Simulation summary

NaMg2InSe4 [C2]
functional: r2SCAN meta-GGA
calculated band gap E_g: 2.2 eV

CoPtGe8 [C222]
functional: N12
electronic DOS in a window of about ±0.2 eV centered on the Fermi energy: 0.392 states/eV per atom

tetragonal ordered InP0.25As0.5Sb0.25 [P-4m2]
functional: MACE-MPA-0 (machine-learned potential)
stiffness matrix element C44: 29.61 GPa
ν (Hill average): 0.325
calculated Vickers hardness (empirical relation): 3.091 GPa
polycrystalline longitudinal sound velocity: 3.896 km/s
transverse acoustic velocity v_T in polycrystalline form: 1.984 km/s
elastic Debye temperature θ_D: 212.1 K

monoclinic CBr3F3Ge [C2/m], under 4 GPa pressure
functional: rVV10
remark: doubtful
reciprocal of the direction-averaged inverse hole effective mass: 1.982 m_0

SrPb2SnTe3S [Pm]
functional: DFT (PBEsol)
volume: 32 A^3/atom

monoclinic AuTlI4 [C2/m], under 0.5 GPa pressure
functional: r2SCAN meta-GGA
unit-cell edge length a: 8.179 angstrom
b: 13.98 angstrom
lattice constant c: 4.466 angstrom
density: 6.279 g/cm3
mean nearest-neighbour (NN) spacing: 2.811 angstrom
smallest first-neighbour distance of iodine: 2.654 angstrom

Ag3VSe4 [Ima2]
functional: PBEsol+DMFT
largest paramagnetic-state d-shell local moment at long times: 0.618 μB
largest instantaneous d-shell magnetic moment: 1.927 μB
quasiparticle mass enhancement: 1.582

trigonal ordered Cs0.5K0.5GeP [P3m1]
functional: DFT (PBEsol)
bulk modulus K: 38 GPa

trigonal ordered SbP1.5As0.5Ga [P3m1]
functional: r2SCAN meta-GGA
electronic DOS in a window of about ±0.2 eV centered on the Fermi energy: 0.350 states/eV per atom

rhombohedral La2Fe17 [R-3m]
functional: MACE-MPA-0 (machine-learned potential)
bulk modulus K: 116 GPa

orthorhombic ordered Cd0.5Zn0.5Te [Aem2]
functional: DFT (PBEsol)
E_f: -0.4 eV per atom

hexagonal Ta4Ti3 [P6/mmm]
functional: PET-MAD-S 1.6 (machine-learned potential)
E_f: 0.1 eV per atom